DFT results

With hybrid DFT (HSE06), we obtain for Gd_Nb in L12 NbRu3 (1/8 substitution) a D(E) averaged from about 0.4 eV below to about 0.4 eV above E_F of 0.863 states/eV per atom, a spin polarization around the Fermi energy of 0.80 %, a M_tot per cell of 6.846 μB and a largest local magnetic moment (spin contribution) of 7.061 μB. Calculations on C15 Laves phase TaV2 with DFT-LDA yield a D(E) averaged from about 0.4 eV below to about 0.4 eV above E_F of 1.221 states/eV per atom. With HISS, we obtain for neutral Ag_i in rock salt InAs (space group Fm-3m) (supercell of 32 atoms) (remark: doubtful) a D(E) averaged from about 0.4 eV below to about 0.4 eV above E_F of 0.379 states/eV per atom. Calculations on Cu_Ni (site 2 of 3) in monoclinic PtNi3Ge4 (space group Pm) (x_Cu = 8.33%) with hybrid DFT (HSE06) yield a D(E) averaged from about 0.4 eV below to about 0.4 eV above E_F of 0.243 states/eV per atom.